Computed values

harmonic transition-state theory on rev-vdW-DF2 predicts that the reaction N2H4* → 2 NH2* on Mo(110) precovered with 8.9 Cl per nm² (1.12 nm² cell) (remark: this method missed its lab check on clean surfaces' barriers; the layer rearranges into a higher form than its reference, and a lower one may exist; any barrier to entering the layer is left out) has a base-10 logarithm of the reaction probability per incident gas molecule at 300 °C, if not blocked by the layer of -7.0. RPBE-D3//r²SCAN+rVV10 gives AlCl3 on clean Si(100)-p(2×2) with buckled dimers (adsorbed as the whole molecule, 0.85 per square nanometre) (remark: the same calculation in r2SCAN+rVV10 missed its lab check) an E(adsorbate/surface) − E(surface) − ½E(Al<sub>2</sub>Cl<sub>6</sub>) of -1.28 eV. PBE0-D3(BJ) on r²SCAN+rVV10 geometries gives the reaction Si-O + HBr → Si-Br + H-O of one molecule with one Si-O bond in porous OSG (SiCOH) with CH3/Si = 2/3 (Si<sub>27</sub>C<sub>18</sub>O<sub>45</sub>H<sub>54</sub> cell) (attack at the Si of one SiO4 unit, 1.61 Å bond taken as typical, leaving O shared by 2 Si with a bridging angle of 143°) (remark: the same calculation in r2SCAN+rVV10 missed its lab check on reaction energies; the glass is a bond-switching model) an energy of reaction from the separated gas molecule and glass, negative when energetically favored of 0.40 eV. transition-state theory on optB88-vdW//r²SCAN+rVV10 gives the reaction Ta(NMe2)5 → Ta(NMe2)4* + NMe2* (Ta(NMe2)5 = pentakis(dimethylamido)tantalum) at a full inhibitor layer of bis(dimethylamino)dimethylsilane (bound by SiMe2(NMe2)2 → SiC4H12N* + C2H6N*; 1.3 per nm²) on bare W(110) (1.48 nm² cell, gas at 10 Pa) (remark: not checked against measurements; a product has no bond to the surface, and might desorb; the inhibitors move aside, over an unknown barrier; with estimated vibrations) a log10 of the reverse rate constant in s⁻¹ at 250 °C of -6.2.